Simulation summary

[DFT (r2SCAN)] (1 1 1) cubic PbSe surface (space group Fm-3m), slab thickness 17.8 Å, stepped cleavage surface, lateral cell dimensions 4.37 × 7.57 Å, Se at depth 1.45 Å from the uppermost atom (remark: may depend on the slab's thickness): net Bader charge = -0.87 e, shortest selenium-lead distance = 2.745 Å
[DFT (r2SCAN)] MoP (space group P-6m2), (0001) surface, WC-type structure, 15.9 Å slab, cut between atomic planes 1.59 Å apart, with P outermost on one side and Mo on the other, reconstructed in a cell of 6.47 × 6.47 Å at 60°, on the side cut with Mo outermost, for the P atom 0.02 Å below the outermost atom: net Bader charge = -0.74 e, shortest phosphorus-molybdenum distance = 2.386 Å
[DFT (r2SCAN)] (0001) hexagonal ZnO surface (space group P63mc), wurtzite phase, slab thickness 20.9 Å, stepped cut, in-plane cell vectors of 6.48 and 6.48 Å at 60° to each other, Zn at a depth of 2.20 Å from the outermost atom on one face (remark: may depend on the slab's thickness): net Bader charge = 1.26 e, shortest zinc-oxygen distance = 1.947 Å